Computed values

According to HSE06, Tc$_{2}$LaKO$_{6}$ in Cmmm, No. 65 has a largest local moment of 1.51 μ_B, a saturation magnetization of 0.00 T and a FM stabilisation energy against the most favourable competing order of -311 meV per magnetic atom.
At the PBEsol+DMFT at 600 K with U = 6.3 eV and a fixed double counting, paramagnetic level, Mn$_{3}$B in I-4, No. 82 (u: 6.3, double counting: fixed, bands: pbesol, kelvin: 600) shows an E$_{g}$ (DMFT, paramagnetic) of 0.0 eV, a DMFT mass enhancement 1/Z of 2.25, a DMFT Sommerfeld coefficient per mole of formula units of 24.8 mJ/(mol K²), a maximum single-axis long-lived local moment of the paramagnetic phase from DMFT of 1.05 μ_B and a maximum root-mean-square z component of the instantaneous local moment in DMFT of 2.32 μ_B.
At the r2SCAN+rVV10 level, Zn$_{2}$GaO$_{6}$N in P-1, No. 2 shows a total magnetic moment per atom of 0.00 μ_B/atom.
At the r2SCAN+U level, ScFeCaO$_{4}$ in Pnma, No. 62 shows a mean atomic volume of 13.4 Å³/atom.
According to r2SCAN+rVV10, Zn3In4Te9 in C2 has a modulus of rigidity of 18 GPa and an E of 45 GPa.
At the r2SCAN level, Mo3Co4Si5 in Pmm2 shows a mean atomic volume of 11.9 Å³/atom.
According to HSE06, ScNaK$_{2}$O$_{3}$ in Cmme, No. 67 has a calculated bandgap energy of 4.25 eV.
According to r2SCAN+rVV10, Bi$_{2}$O$_{4}$Se$_{2}$ in P2$_{1}$, No. 4 has a density of 7.86 g/cc, an E$_{hull}$ (compound itself excluded from the hull) of 92 meV per atom and a cohesive energy per atom of 3.72 eV per atom.
According to r2SCAN+U+rVV10, Cu3Re2O10 in P-1 has a density of 5.74 g/cc and an E$_{hull}$ (compound itself excluded from the hull) of 107 meV per atom.
According to r2SCAN, Fe2Ru3Al in Cmmm has a density of 9.36 g/cc, an E$_{hull}$ (compound itself excluded from the hull) of 20 meV per atom, a cohesive energy per atom of 5.54 eV per atom and a N(E$_{F}$) of 0.62 per eV per atom.
At the r2SCAN level, LaZr3N5 in Pnma shows a density of 6.54 g/cc, an E$_{hull}$ (compound itself excluded from the hull) of 176 meV per atom and a cohesive energy per atom of 6.62 eV per atom.
According to r2SCAN, the (211) surface of V3Mn4Ga in Im-3m has a surface energy σ of 2.21 J/m².